DFT results

With r²SCAN, we obtain for substitutional C on the Si site near the SiO2/4H-SiC(11-20) interface (distance to interface 2 = 2.0 Å, in a-SiO2, nearest neighbors 1 × C, 3 × O) (remark: one site in one model; includes a wider rearrangement of the stack; its depth differs with its charge; the same calculation in HSE06 missed its lab check) a defect effective U parameter centered on charge state +1 of 1.61 eV.